hexagonal perovskite Ba₃ZnRu₂O₉(0001), terminated by a half layer of Zn, with 3 O beneath
functional: r²SCAN
surface energy: 0.97 J/m2

triclinic MgMoO₄·H₂O (P1̄), Ce atom occupying a Mg lattice site, in the growth that favours it most
functional: r²SCAN with HSE06 band edges
remark: further charges may be stable
formation energy with Fermi level at valence band top (charge +2): -4.19 eV
formation energy with Fermi level at valence band top (charge +1): -1.83 eV
formation energy with Fermi level at valence band top (charge 0): 2.90 eV
formation energy with Fermi level at valence band top (charge -2): 13.90 eV

tetragonal LaBiCu₂O₂S₂ (P4mm), O-site vacancy, in the growth that favours it most
functional: r²SCAN with HSE06 band edges
remark: further charges may be stable
formation energy with Fermi level at valence band top (charge +2): 0.24 eV
formation energy with Fermi level at valence band top (charge 0): 1.94 eV

Sr2YOsO6 (P21/c), (10-1) surface, ending in O over O and O, from the bulk band edges
functional: r²SCAN
ionization potential: 4.47 eV

tetragonal Ag₂MgGeO₄ (I4̄), N atom occupying an O lattice site
functional: r²SCAN with HSE06 band edges
unpaired electrons (charge +1): 0.00
unpaired electrons (charge 0): 1
unpaired electrons (charge -1): 0.00

monoclinic Ag₂HgGeTe₂S₂ (C2), Sb atom occupying a Ge lattice site, in the growth that favours it most
functional: r²SCAN+rVV10 with HSE06 band edges
remark: further charges may be stable
formation energy with Fermi level at valence band top (charge +1): 0.13 eV
formation energy with Fermi level at valence band top (charge 0): 0.86 eV
formation energy with Fermi level at valence band top (charge -1): 1.58 eV

K2TeI6 (P21/c), K vacancy
functional: r²SCAN+rVV10 with HSE06 band edges
remark: further charges may be stable
transition level above valence band (0/-1): 0.47 eV
transition level below conduction band (0/-1): 1.70 eV

tetragonal LaCoGe₃(001) (I4mm), terminated by 2 Ge, with Co beneath
functional: r²SCAN
work function: 4.11 eV